Computed values

| compound | system | functional | remark | result |
|---|---|---|---|---|
| P-4m2 Si3Ge with 3.8×10²⁰ Pb atoms/cm³ occupying 3.12% of the Ge positions | ordered alloy, periodic array of neutral dopants, at the undoped r2SCAN lattice, no spin-orbit coupling | LAK on r2SCAN geometries | not checked against measurements | number of free carriers per dopant atom in the host bands 0.00 |
| bare Ru(0001) surface | band of the C-H stretch of CH3 bonded to N (the 7th highest in wavenumber of 7 such; one mode per cell) at the reacting site after the step Ta(NMe2)5 → Ta(NMe2)4* + NMe2*, 1.0 nm² cell | PBEsol | another conformer than in r2SCAN+rVV10; the product may have lower forms | average length of the stretching bonds 1.155 Å |
| H-terminated Si(111) (one H per surface Si atom) | etch step (*Si)2SiI2 + I2(g) → (*Si)SiI3 + *SiI (I2 breaking the Si-Si back bond; once the site has reacted with 1 HI), 1.15 nm² cell | HSE06-D3(BJ)//r2SCAN+rVV10 with a ωB97M-V cluster correction | r2SCAN+rVV10 missed its lab check on barriers; a lower path may exist; other bonds change too; the saddle covers only part of the step | activation energy from the adsorbed state 2.01 eV; ETS (relative to separated reactants) 1.49 eV; Ea,rev (from an intermediate) 0.27 eV; overall Ea (max. rise from any state to a later state) 2.01 eV |
| gaseous Mo(PH3) | name: (phosphine)molybdenum | ωB97M-V//ωB97X-D3(BJ) | not checked against measurements; a species has a lower, rearranged form | AEA to a weakly bound anionic complex of fragments 0.61 eV |